First-principles data

r²SCAN+rVV10 on r²SCAN geometries gives an extra Au atom in organosilicate glass (SiCOH) with one methyl group to each Si (mean over cells' lowest sites) (remark: not checked against measurements; the glass is a bond-switching model) a transition level above valence band (+1/0) of 2.48 eV and a transition level above valence band (0/-1) of 3.18 eV.